Relaxed structures from a DFT study of these cases:
- C on O's site with added H near the interface of amorphous HfO2 on amorphous In3GaZn2O8
- C on O's site near the interface of amorphous HfO2 on amorphous In3GaZn2O8

They can include metastable forms and reference structures, such as a clean host or a free molecule. Learned potentials proposed many of the starting structures, and made any amorphous part.

A periodic cell (CGa10HHf40In30O159Zn20, charge +4, net moment 1 μB), relaxed in r2SCAN:
261
Lattice="11 0 0 0 11 0 0 0 26.6804" pbc="T T T"
O 4.346 5.744 0.348
In 1.709 9.249 0.252
O 5.056 0.016 0.512
Ga 0.833 4.082 0.734
O 3.456 8.265 0.742
In 9.631 1.83 0.924
O 10.499 5.385 0.891
Zn 5.031 1.882 1.064
O 0.401 7.778 1.134
O 6.99 5.32 1.42
Zn 6.905 7.404 1.423
O 7.406 9.646 1.48
O 8.854 7.342 1.607
In 9.62 9.381 1.773
O 0.593 2.613 1.911
In 4.847 9.523 1.949
O 0.71 10.202 1.903
In 1.878 0.947 1.989
O 1.942 5.07 1.95
In 3.64 6.531 2.117
Zn 7.221 0.454 2.179
In 8.877 5.252 2.305
O 9.254 0.392 2.419
O 3.566 2.156 2.428
O 6.412 2.309 2.432
Zn 5.869 4.148 2.41
Ga 0.723 6.447 2.408
O 9.162 3.199 2.723
O 5.375 7.634 2.756
O 3.133 10.421 2.97
Zn 3.003 3.816 3.226
O 2.093 7.309 3.358
O 4.575 5.043 3.48
O 5.772 10.758 3.495
O 10.506 5.875 3.658
In 1.545 9.239 3.687
Zn 4.235 0.896 3.841
Zn 7.719 2.501 3.851
In 0 3.371 3.949
O 10.288 9.085 3.897
O 0.749 1.249 4.248
O 7.902 5.624 4.221
In 9.97 0.143 4.434
In 5.781 6.607 4.612
In 9.242 7.371 4.603
O 1.848 3.95 4.738
O 8.023 0.754 4.769
O 7.302 8.104 4.856
In 6.653 9.965 5.185
O 3.615 1.296 5.587
O 6.968 3.148 5.581
O 9.741 3.58 5.612
O 3.868 6.991 5.682
Ga 8.058 4.661 5.821
O 1.902 9.462 5.777
In 2.627 5.32 6.07
In 1.634 0.9 6.169
O 6.341 5.576 6.326
O 9.927 7.801 6.534
Ga 3.388 8.539 6.545
O 4.9 9.687 6.535
O 10.65 10.986 6.468
In 7.716 1.501 6.709
Zn 5.444 3.62 6.809
Zn 0.275 9.116 6.906
Ga 4.422 0.441 7.014
O 7.662 10.412 6.969
O 1.003 5.487 7.336
O 3.759 4.268 7.436
O 5.748 1.583 7.528
In 10.703 3.86 7.51
O 8.813 5.145 7.524
O 0.895 2.107 7.861
Ga 9.247 6.893 7.93
O 2.893 0.215 8
O 9.014 2.247 8.084
Zn 6.129 6.162 8.085
O 2.745 8.076 8.221
In 10.348 0.587 8.495
O 6.179 4.16 8.673
O 7.585 7.47 8.675
In 7.207 9.505 8.689
Zn 1.513 6.611 8.833
O 0.422 9.735 8.83
Zn 2.285 1.835 9.206
In 8.103 3.825 9.348
O 10.535 7.018 9.274
Zn 5.832 1.788 9.522
In 4.208 4.475 9.511
In 2.473 9.733 9.543
O 9.007 10.031 9.647
O 10.222 4.269 9.676
O 4.051 2.402 9.837
O 5.221 6.506 9.788
O 6.234 10.847 9.926
O 2.603 5.688 10.26
Ga 10.5 8.8 10.257
O 10.22 1.236 10.487
O 7.356 2.363 10.599
O 2.161 0.445 10.72
Ga 9.885 5.937 10.78
In 8.22 0.556 10.909
O 8.108 5.33 10.852
In 6.997 7.04 10.903
O 1.429 8.214 10.856
O 4.033 9.248 10.971
O 1.785 3.019 11.119
In 3.71 7.249 11.149
In 10.752 3.078 11.3
O 9.276 7.67 11.302
Ga 5.482 10.177 11.591
O 6.92 8.961 11.694
Zn 0.582 0.396 11.801
In 3.506 1.852 11.852
O 4.144 4.029 12.081
O 10.643 9.742 12.133
In 2.114 4.776 12.19
O 10.857 5.136 12.179
O 5.349 0.937 12.336
H 8.158 3.938 12.465
O 5.484 6.704 12.526
O 7.983 0.176 12.948
In 1.104 8.323 12.902
In 8.814 8.973 12.905
O 10.721 1.767 12.994
O 2.641 6.653 13.115
Ga 5.163 5.023 13.173
O 2.47 0.965 13.51
C 7.974 3.869 13.539
O 5.136 9.879 13.688
Zn 8.987 1.725 13.869
O 6.668 4.015 13.864
O 10.584 7.347 13.865
Zn 5.866 8.065 13.933
O 1.238 3.911 13.998
Hf 6.233 0.5 14.242
O 7.728 8.046 14.32
Zn 3.292 10.372 14.301
O 8.855 4.456 14.36
Hf 10.886 5.5 14.374
Hf 1.108 1.985 14.633
O 2.221 8.73 14.636
O 4.396 5.232 14.867
O 5.095 1.993 15.128
Hf 3.124 6.958 15.263
O 8.07 0.544 15.385
O 0.626 10.868 15.376
O 10.202 2.344 15.52
Zn 8.253 6.812 15.615
O 4.862 7.938 15.644
O 1.413 5.935 15.743
Zn 9.925 0.309 15.868
Hf 5.663 3.922 15.915
O 9.862 5.803 16.148
O 2.328 2.279 16.218
O 5.858 10.821 16.223
O 3.155 10.624 16.276
O 6.928 5.426 16.404
O 7.313 2.791 16.471
Hf 9.098 3.826 16.582
Hf 1.458 9.614 16.773
Hf 4.237 1.174 16.886
O 7.572 7.93 17.121
O 2.453 7.782 17.213
Hf 5.74 8.931 17.193
Hf 7.607 0.925 17.389
O 4.443 3.457 17.38
O 10.732 8.228 17.381
O 0.084 4.062 17.531
O 9.416 10.683 17.629
Hf 0.631 6.365 17.652
Hf 1.988 3.286 17.903
O 9.181 2.089 18.19
O 5.826 1.29 18.345
O 8.586 4.669 18.279
Hf 7.014 6.056 18.381
O 5.276 7.39 18.434
Hf 8.996 8.767 18.39
O 4.448 9.888 18.523
O 7.181 10.051 18.541
O 1.248 10.634 18.477
O 3.29 1.829 18.677
O 2.13 5.175 18.668
O 0.834 2.121 19.107
Hf 10.441 0.562 19.281
O 5.909 4.797 19.283
Hf 5.165 3.001 19.513
Hf 10.055 3.677 19.476
O 10.664 5.852 19.48
O 8.322 7.18 19.522
Hf 3.617 8.137 19.474
O 1.5 7.717 19.733
O 9.974 9.515 19.988
Hf 2.462 0.666 20.146
Hf 5.841 10.677 20.082
O 6.787 2.458 20.501
O 4.476 1.036 20.746
O 9.786 1.935 20.695
Hf 1.516 5.77 20.651
O 3.612 6.514 20.655
O 8.709 4.479 20.752
O 2.685 9.712 20.77
O 5.03 8.999 20.922
O 0.589 0.176 21.014
O 0.475 3.979 21.032
O 4.231 3.689 21.168
Hf 9.274 6.328 21.189
Hf 0.676 9.056 21.218
O 7.286 10.642 21.395
O 2.254 1.916 21.744
O 0.091 6.974 21.854
Hf 7.467 3.475 22.018
Hf 0.268 2.127 22.132
O 8.015 7.605 22.103
Hf 4.374 5.495 22.28
O 6.391 5.197 22.38
O 2.228 5.632 22.545
Hf 4.122 2.145 22.69
Hf 3.861 9.134 22.653
Hf 8.18 9.521 22.684
O 1.924 8.558 22.836
O 10.199 9.385 22.789
O 4.185 0.028 23.125
O 8.841 5.357 23.091
O 6.171 2.35 23.256
O 8.905 2.597 23.268
O 4.76 7.368 23.286
O 4.011 4.041 23.65
O 0.581 0.666 23.723
O 0.439 3.249 23.82
Hf 7.249 6.58 23.825
Hf 1.34 6.851 23.86
O 7.251 8.636 24.271
O 8.604 10.911 24.255
O 3.198 1.818 24.567
Hf 9.721 4.189 24.552
Hf 7.509 1.69 24.688
Hf 10.492 10.233 24.697
O 6.123 0.174 24.92
O 10.911 5.896 24.902
O 3.708 9.193 24.873
O 5.734 5.787 24.994
O 2.788 6.292 25.073
O 0.568 8.484 25.244
Hf 4.118 0.114 25.279
Hf 1.174 1.875 25.281
O 8.038 3.497 25.487
O 8.388 6.261 25.507
Hf 3.851 4.315 25.623
Hf 4.475 7.376 25.616
Hf 7.272 9.88 26.081
O 10.84 0.544 26.2
O 10.601 3.11 26.193
O 9.276 9.137 26.214
O 5.293 3.145 26.339
O 2.17 3.485 26.294
Zn 6.761 4.682 26.301
Hf 10.024 7.102 26.358
O 2.377 0.31 26.519
O 7.912 0.952 26.647
O 6.023 8.293 26.562

A periodic cell (CGa10HHf40In30O159Zn20, charge +3), relaxed in r2SCAN:
261
Lattice="11 0 0 0 11 0 0 0 26.6804" pbc="T T T"
In 1.708 9.248 0.244
O 4.345 5.747 0.339
O 5.05 0.021 0.509
Ga 0.833 4.08 0.732
O 3.455 8.266 0.734
In 9.63 1.829 0.922
O 10.501 5.387 0.892
Zn 5.032 1.884 1.063
O 0.4 7.779 1.129
O 6.994 5.32 1.417
Zn 6.904 7.404 1.417
O 7.404 9.648 1.476
O 8.854 7.343 1.603
In 9.618 9.382 1.77
O 0.596 2.612 1.912
O 1.943 5.07 1.947
In 4.848 9.522 1.941
O 0.708 10.203 1.896
In 1.881 0.946 1.977
In 3.64 6.532 2.108
Zn 7.22 0.453 2.181
In 8.879 5.253 2.307
O 9.253 0.394 2.422
O 3.566 2.156 2.429
O 6.417 2.309 2.431
Zn 5.872 4.146 2.404
Ga 0.724 6.448 2.403
O 9.163 3.199 2.724
O 5.374 7.633 2.751
O 3.13 10.42 2.962
Zn 3.005 3.818 3.226
O 2.094 7.316 3.345
O 4.579 5.043 3.469
O 5.768 10.756 3.493
O 10.506 5.883 3.655
In 1.539 9.243 3.683
Zn 4.226 0.889 3.845
Zn 7.721 2.499 3.857
O 10.284 9.085 3.893
In 0.002 3.363 3.955
O 7.904 5.62 4.222
O 0.743 1.245 4.256
In 9.964 0.139 4.444
In 5.777 6.603 4.611
In 9.24 7.37 4.607
O 1.85 3.958 4.734
O 8.017 0.749 4.774
O 7.298 8.104 4.841
In 6.642 9.961 5.189
O 3.6 1.293 5.586
O 6.972 3.143 5.587
O 9.746 3.583 5.615
O 3.859 6.986 5.675
Ga 8.06 4.658 5.826
O 1.889 9.459 5.771
In 2.624 5.312 6.089
In 1.623 0.892 6.183
O 6.34 5.575 6.324
O 9.926 7.797 6.535
Ga 3.375 8.533 6.539
O 4.879 9.687 6.512
O 10.638 10.982 6.48
In 7.708 1.49 6.72
Zn 5.446 3.616 6.823
Zn 0.271 9.114 6.922
Ga 4.41 0.437 7.014
O 7.638 10.402 6.977
O 3.763 4.268 7.449
O 1 5.478 7.351
O 5.736 1.581 7.523
In 10.694 3.854 7.531
O 8.814 5.142 7.526
O 0.892 2.102 7.869
Ga 9.244 6.89 7.935
O 2.884 0.207 8.002
O 9.015 2.247 8.078
Zn 6.13 6.154 8.088
O 2.725 8.075 8.21
In 10.342 0.588 8.519
O 6.182 4.158 8.674
O 7.582 7.47 8.663
In 7.209 9.502 8.716
O 0.419 9.734 8.837
Zn 1.512 6.603 8.855
Zn 2.268 1.829 9.231
O 10.534 7.014 9.272
In 8.102 3.809 9.367
Zn 5.814 1.763 9.528
In 4.214 4.469 9.535
In 2.471 9.724 9.555
O 10.22 4.252 9.697
O 9.01 10.045 9.651
O 4.039 2.396 9.841
O 5.21 6.503 9.78
O 6.213 10.837 9.923
O 2.599 5.677 10.273
Ga 10.504 8.801 10.272
O 10.215 1.25 10.504
O 7.342 2.336 10.581
O 2.156 0.44 10.727
O 8.102 5.343 10.824
Ga 9.881 5.937 10.781
In 8.222 0.55 10.946
In 6.984 7.035 10.904
O 1.43 8.2 10.855
O 4.028 9.235 10.97
O 1.774 3.012 11.152
In 3.709 7.235 11.169
O 9.276 7.672 11.299
In 10.735 3.082 11.36
Ga 5.477 10.166 11.6
O 6.919 8.953 11.661
Zn 0.582 0.405 11.829
In 3.51 1.852 11.868
O 4.161 4.038 12.075
O 10.652 9.736 12.12
In 2.126 4.768 12.219
O 10.853 5.151 12.184
O 5.356 0.935 12.329
O 5.472 6.702 12.518
H 8.193 4.122 12.565
In 1.104 8.324 12.91
In 8.816 8.964 12.915
O 7.991 0.103 12.96
O 10.692 1.736 13.028
O 2.628 6.657 13.119
Ga 5.239 4.995 13.17
O 2.464 0.962 13.514
C 8.057 3.754 13.581
O 5.139 9.873 13.674
Zn 8.859 1.9 13.812
O 6.678 4.025 13.908
O 10.566 7.373 13.87
Zn 5.859 8.056 13.933
O 1.204 3.914 14.002
Hf 6.253 0.496 14.24
O 7.717 8.022 14.312
Zn 3.298 10.375 14.304
O 8.891 4.558 14.445
Hf 10.852 5.514 14.377
Hf 1.079 1.983 14.641
O 2.229 8.726 14.642
O 4.393 5.233 14.848
O 5.103 1.98 15.125
Hf 3.133 6.942 15.259
O 8.055 0.542 15.389
O 0.622 10.854 15.371
O 10.23 2.332 15.574
Zn 8.236 6.763 15.591
O 4.864 7.938 15.646
O 1.421 5.936 15.743
Zn 9.896 0.292 15.77
Hf 5.691 3.925 15.882
O 2.333 2.287 16.211
O 9.899 5.852 16.214
O 5.851 10.809 16.217
O 3.152 10.634 16.277
O 6.897 5.451 16.423
O 7.33 2.806 16.494
Hf 9.13 3.833 16.55
Hf 1.461 9.614 16.767
Hf 4.249 1.182 16.872
O 7.583 7.932 17.112
O 2.468 7.788 17.228
Hf 5.755 8.926 17.184
Hf 7.627 0.935 17.382
O 4.467 3.451 17.371
O 10.753 8.243 17.383
O 0.089 4.059 17.541
Hf 0.615 6.363 17.631
O 9.439 10.684 17.598
Hf 1.995 3.286 17.895
O 9.185 2.073 18.223
O 5.833 1.284 18.341
O 8.587 4.658 18.271
Hf 7.023 6.05 18.386
O 5.283 7.391 18.435
Hf 9.004 8.778 18.366
O 4.459 9.884 18.523
O 7.197 10.058 18.538
O 1.261 10.634 18.48
O 3.297 1.837 18.674
O 2.13 5.175 18.668
O 0.843 2.12 19.109
Hf 10.446 0.562 19.262
O 5.918 4.804 19.314
Hf 3.613 8.137 19.447
Hf 5.171 3.003 19.491
Hf 10.049 3.673 19.466
O 10.664 5.853 19.483
O 8.336 7.189 19.515
O 1.496 7.723 19.743
O 9.977 9.521 19.979
Hf 2.465 0.666 20.131
Hf 5.847 10.68 20.067
O 6.788 2.448 20.497
Hf 1.515 5.771 20.636
O 3.613 6.52 20.644
O 4.479 1.036 20.74
O 9.791 1.933 20.7
O 8.709 4.483 20.752
O 2.691 9.713 20.765
O 5.037 9.003 20.917
O 0.595 0.179 21.009
O 0.474 3.98 21.032
O 4.235 3.685 21.159
Hf 9.28 6.332 21.173
Hf 0.679 9.062 21.206
O 7.283 10.645 21.398
O 2.26 1.917 21.737
O 0.09 6.975 21.859
Hf 7.465 3.471 22.005
Hf 0.276 2.13 22.114
O 8.014 7.605 22.097
Hf 4.375 5.493 22.256
O 6.393 5.194 22.38
O 2.233 5.632 22.535
Hf 3.865 9.134 22.633
Hf 4.124 2.144 22.676
Hf 8.179 9.521 22.677
O 1.926 8.56 22.832
O 10.197 9.389 22.785
O 4.186 0.028 23.121
O 8.846 5.362 23.091
O 6.17 2.35 23.255
O 8.895 2.599 23.269
O 4.76 7.366 23.28
O 4.013 4.044 23.64
O 0.586 0.664 23.72
O 0.433 3.247 23.817
Hf 7.252 6.578 23.815
Hf 1.339 6.851 23.842
O 7.251 8.635 24.269
O 8.602 10.91 24.255
Hf 9.719 4.19 24.545
O 3.198 1.821 24.561
Hf 7.508 1.693 24.683
Hf 10.493 10.235 24.687
O 6.123 0.175 24.919
O 10.915 5.896 24.899
O 3.709 9.194 24.867
O 5.739 5.79 24.991
O 2.788 6.293 25.065
O 0.566 8.486 25.238
Hf 4.117 0.115 25.269
Hf 1.172 1.878 25.273
O 8.042 3.496 25.493
O 8.389 6.261 25.505
Hf 3.85 4.317 25.611
Hf 4.475 7.377 25.601
Hf 7.274 9.88 26.074
O 10.837 0.548 26.195
O 10.603 3.113 26.194
O 9.277 9.137 26.212
O 5.292 3.151 26.339
O 2.171 3.487 26.289
Zn 6.762 4.686 26.296
Hf 10.026 7.102 26.352
O 2.375 0.31 26.513
O 7.912 0.952 26.646
O 6.02 8.296 26.561

A periodic cell (CGa10HHf40In30O159Zn20, charge +4, net moment 1 μB), relaxed in r2SCAN:
261
Lattice="11 0 0 0 11 0 0 0 26.6804" pbc="T T T"
O 4.381 5.729 0.345
In 1.723 9.239 0.262
O 5.074 10.995 0.49
Ga 0.833 4.074 0.725
O 3.472 8.253 0.731
In 9.627 1.825 0.916
O 10.496 5.37 0.869
Zn 5.036 1.859 1.059
O 0.423 7.754 1.12
O 7 5.311 1.398
Zn 6.912 7.392 1.414
O 7.413 9.647 1.475
O 8.864 7.34 1.572
In 9.629 9.378 1.769
O 0.597 2.604 1.894
O 1.949 5.068 1.928
In 4.847 9.518 1.942
O 0.718 10.18 1.903
In 1.868 0.934 2.002
In 3.647 6.521 2.103
Zn 7.236 0.44 2.209
In 8.885 5.253 2.287
O 9.27 0.387 2.405
O 3.567 2.141 2.415
O 6.422 2.303 2.398
Zn 5.875 4.145 2.399
Ga 0.74 6.442 2.41
O 9.167 3.199 2.69
O 5.384 7.63 2.734
O 3.134 10.406 2.965
Zn 3.008 3.804 3.209
O 2.11 7.298 3.365
O 4.575 5.038 3.464
O 5.761 10.752 3.486
O 10.51 5.877 3.642
In 1.554 9.229 3.713
Zn 4.225 0.889 3.839
Zn 7.729 2.511 3.815
In 10.993 3.362 3.928
O 10.294 9.082 3.888
O 0.746 1.249 4.241
O 7.903 5.639 4.182
In 9.969 0.135 4.439
In 5.777 6.618 4.586
In 9.246 7.374 4.596
O 8.019 0.764 4.721
O 1.837 3.95 4.707
O 7.301 8.104 4.862
In 6.645 9.967 5.172
O 6.959 3.156 5.53
O 3.604 1.283 5.579
O 9.73 3.615 5.584
O 3.882 7.008 5.699
Ga 8.059 4.67 5.779
O 1.917 9.454 5.801
In 2.592 5.355 6.01
In 1.618 0.95 6.182
O 6.346 5.565 6.272
O 10.657 0.003 6.479
O 9.949 7.822 6.519
Ga 3.398 8.541 6.584
O 4.927 9.686 6.631
In 7.682 1.511 6.662
Zn 5.418 3.626 6.715
Zn 0.281 9.147 6.921
O 7.698 10.43 6.917
Ga 4.387 0.454 7.031
O 3.723 4.243 7.331
O 0.974 5.505 7.307
O 5.727 1.598 7.51
In 10.678 3.884 7.491
O 8.803 5.178 7.512
O 0.849 2.145 7.874
Ga 9.221 6.94 7.899
O 2.843 0.264 8.006
O 9.003 2.288 8.01
Zn 6.141 6.184 8.007
O 2.724 8.085 8.259
In 10.29 0.625 8.493
O 6.148 4.173 8.594
O 7.56 7.515 8.646
In 7.047 9.56 8.592
Zn 1.469 6.632 8.785
O 0.368 9.752 8.885
In 8.065 3.793 9.243
Zn 2.178 1.886 9.272
O 10.52 7.1 9.274
In 4.169 4.48 9.377
Zn 5.757 1.831 9.501
In 2.427 9.789 9.546
O 8.883 10.086 9.573
O 5.199 6.509 9.676
O 10.104 4.321 9.759
O 3.972 2.445 9.852
O 6.237 10.928 9.918
O 2.573 5.641 10.185
Ga 10.253 8.897 10.19
O 10.119 1.305 10.487
O 7.294 2.406 10.546
Ga 9.884 6.003 10.738
O 4.159 9.306 10.72
O 2.119 0.462 10.757
O 7.936 5.415 10.771
In 6.873 7.206 10.821
In 8.142 0.586 10.931
In 3.667 7.325 10.886
O 1.693 8.174 10.972
O 1.607 2.986 11.166
O 9.121 7.667 11.246
In 10.547 3.13 11.473
H 7.927 4.865 11.614
Ga 5.451 10.254 11.557
Zn 0.48 0.434 11.747
O 6.849 9.014 11.753
In 3.448 1.868 11.876
O 10.604 9.698 11.967
O 4.045 3.996 12.142
In 2.058 4.776 12.097
O 10.858 5.298 12.165
O 5.336 0.984 12.344
O 5.226 6.742 12.448
O 8.463 3.912 12.617
In 1.094 8.401 12.917
O 7.966 0.089 12.966
O 10.622 1.673 13.049
In 8.812 8.918 12.958
Ga 5.053 5.058 13.164
O 2.171 6.447 13.441
O 2.442 0.971 13.534
C 7.728 3.362 13.463
O 5.046 9.908 13.667
O 6.6 3.978 13.808
Zn 5.742 8.095 13.848
Zn 8.854 1.712 13.946
O 10.475 7.579 13.914
O 1.113 3.883 13.995
Hf 6.209 0.468 14.239
O 7.587 7.914 14.216
Hf 0.106 5.7 14.29
Zn 3.246 10.391 14.32
Hf 1.051 1.977 14.619
O 2.249 8.708 14.668
O 4.347 5.221 14.88
O 5.074 1.955 15.14
O 9.424 5.224 15.258
Hf 3.078 6.928 15.329
O 0.607 10.778 15.35
O 8.029 0.415 15.424
Zn 8.035 6.637 15.48
O 10.174 2.19 15.567
O 4.831 7.92 15.631
Zn 9.879 0.132 15.791
Hf 5.618 3.878 15.907
O 1.302 6.015 15.954
O 2.291 2.255 16.211
O 5.81 10.783 16.223
O 3.123 10.62 16.298
O 6.753 5.438 16.416
O 7.317 2.773 16.47
Hf 9.171 3.686 16.575
Hf 1.455 9.628 16.78
Hf 4.229 1.147 16.896
O 7.608 7.877 17.064
Hf 5.757 8.886 17.163
O 2.528 7.813 17.311
Hf 7.607 0.894 17.393
O 4.413 3.424 17.379
O 10.736 8.168 17.397
O 0.078 4.057 17.52
O 9.433 10.669 17.638
Hf 1.973 3.259 17.895
Hf 0.851 6.514 17.924
O 8.686 4.778 18.143
O 9.149 2.078 18.237
O 5.822 1.265 18.347
Hf 7.034 6.026 18.373
Hf 8.985 8.738 18.373
O 5.311 7.372 18.451
O 4.478 9.857 18.518
O 7.189 10.017 18.515
O 1.231 10.633 18.484
O 3.27 1.799 18.681
O 2.196 5.095 18.781
O 0.81 2.119 19.111
Hf 10.427 0.548 19.293
O 5.947 4.743 19.265
Hf 5.151 2.978 19.52
Hf 10.073 3.684 19.471
O 10.704 5.833 19.543
O 8.332 7.174 19.523
Hf 3.673 8.121 19.489
O 1.522 7.638 19.704
O 9.996 9.47 19.976
Hf 5.85 10.673 20.067
Hf 2.454 0.649 20.16
O 6.773 2.414 20.502
O 4.468 1.014 20.743
O 9.778 1.937 20.705
O 8.659 4.488 20.662
O 3.625 6.522 20.721
Hf 1.546 5.695 20.758
O 2.673 9.678 20.75
O 5.043 8.999 20.928
O 0.577 0.155 21.025
O 0.453 3.957 21.07
O 4.229 3.685 21.175
Hf 9.29 6.307 21.189
Hf 0.668 9.039 21.232
O 7.316 10.614 21.359
O 2.246 1.903 21.747
O 0.123 6.951 21.874
Hf 7.495 3.445 21.994
O 8.041 7.587 22.102
Hf 0.249 2.095 22.156
Hf 4.414 5.48 22.317
O 6.42 5.172 22.37
O 2.253 5.593 22.618
Hf 4.125 2.13 22.69
Hf 3.869 9.116 22.656
Hf 8.191 9.507 22.675
O 1.934 8.546 22.836
O 10.215 9.368 22.783
O 8.868 5.317 23.048
O 4.184 0.012 23.115
O 6.186 2.335 23.23
O 8.931 2.574 23.252
O 4.781 7.36 23.294
O 0.587 0.646 23.728
O 4.04 4.015 23.666
O 0.453 3.232 23.826
Hf 7.273 6.563 23.819
Hf 1.356 6.855 23.897
O 8.616 10.899 24.232
O 7.263 8.62 24.261
O 3.2 1.798 24.559
Hf 9.734 4.18 24.551
Hf 7.518 1.673 24.67
Hf 10.495 10.219 24.706
O 6.13 0.16 24.896
O 10.927 5.881 24.9
O 3.721 9.176 24.864
O 5.751 5.773 24.977
O 2.802 6.288 25.103
O 0.579 8.475 25.245
Hf 4.124 0.099 25.273
Hf 1.183 1.857 25.288
O 8.037 3.488 25.455
O 8.418 6.23 25.471
Hf 3.855 4.303 25.635
Hf 4.5 7.365 25.613
Hf 7.276 9.879 26.08
O 10.847 0.525 26.202
O 10.601 3.093 26.182
O 9.279 9.127 26.202
O 5.295 3.123 26.328
O 2.172 3.471 26.288
Zn 6.757 4.652 26.293
Hf 10.033 7.095 26.358
O 2.387 0.295 26.514
O 7.924 0.942 26.617
O 6.043 8.28 26.552
